{"compound": "ordered BiI2.5Cl0.5", "space_group": "Cm", "method": "perturbation theory for the dielectric response (r2SCAN)", "high-frequency dielectric constant ε∞ used in the polaron model": 5.44}